DFT results

cubic Rh(100)/hexagonal MgMoN<sub>2</sub>(10-12) / r²SCAN+rVV10 with HSE06 band edges (remark: this method failed a lab check: a barrier's change between two metals on one substrate) / φ<sub>Bn</sub>: 1.20 eV / φ<sub>Bp</sub>: 0.08 eV
VAu2 on SiGe(110) / r²SCAN with HSE06 band edges (remark: this method failed its lab check) / φ<sub>Bn</sub>: 0.84 eV / φ<sub>Bp</sub>: 0.20 eV
Ni2Si on diamond(110) / r²SCAN with HSE06 band edges (remark: this method failed its lab check) / φ<sub>Bn</sub>: 4.33 eV / φ<sub>Bp</sub>: 0.97 eV
LaC<sub>2</sub>/6H-SiC(0001) metal-semiconductor junction / r²SCAN with HSE06 band edges (remark: this method failed its lab check) / φ<sub>Bn</sub>: 0.74 eV / φ<sub>Bp</sub>: 2.17 eV
amorphous Sc0.7Mg0.3O1.35 on SiGe3 / r²SCAN with hybrid band edges (remark: a learned potential made the glass; this method failed its lab check) / conduction band step from the semiconductor to the insulator: 2.431 eV / valence band step from the insulator to the semiconductor: 2.596 eV
Cr/Si(001) metal-semiconductor junction / r²SCAN with HSE06 band edges / φ<sub>Bn</sub>: 0.49 eV / φ<sub>Bp</sub>: 0.63 eV [experiment: Cr on Si: Schottky barrier for electrons 0.61 eV (n-type), Schottky barrier for holes 0.5 eV (p-type)]
RuAl on c-BN(001) / r²SCAN with HSE06 band edges (remark: this method failed its lab check) / φ<sub>Bn</sub>: 2.76 eV / φ<sub>Bp</sub>: 3.02 eV
carbon replacing germanium or silicon at the interface of Ti<sub>5</sub>Si<sub>3</sub>(0001) on Si<sub>0.5</sub>Ge<sub>0.5</sub>(111), 1.88×10¹⁴ per cm² / DFT-r2SCAN (remark: another sort of site lies lower; a lone dopant may differ; an idealized interface; this method failed its lab check) / Schottky barrier height for electrons: 0.40 eV / hole Schottky barrier height: 0.20 eV
Tl/Ga<sub>2</sub>AsP(110) metal-semiconductor junction / r²SCAN with HSE06 band edges (remark: this method failed a lab check: a barrier's change between two contacts on one III–V crystal; this method failed a lab check: a barrier's change between two nitrides or other such compounds on Si or Ge) / φ<sub>Bn</sub>: 1.17 eV / φ<sub>Bp</sub>: 0.64 eV
hexagonal PtSb(10-11)/monoclinic Ba<sub>3</sub>P<sub>14</sub>(010) / r²SCAN+rVV10 with HSE06 band edges (remark: this method failed a lab check: a barrier's change between two metals on one substrate) / φ<sub>Bn</sub>: 0.99 eV / φ<sub>Bp</sub>: 1.45 eV
orthorhombic WP<sub>2</sub>(010)/tetragonal Cu<sub>2</sub>HgSiTe<sub>4</sub>(001) / r²SCAN+rVV10 with HSE06 band edges (remark: this method failed a lab check: a barrier's change between two metals on one substrate) / φ<sub>Bn</sub>: 0.20 eV / φ<sub>Bp</sub>: 0.49 eV
hexagonal Ru(10-10)/cubic ErNiSb(110) / r²SCAN+rVV10 with HSE06 band edges (remark: this method failed a lab check: a barrier's change between two metals on one substrate; 4f levels left out) / φ<sub>Bn</sub>: 0.25 eV / φ<sub>Bp</sub>: 0.15 eV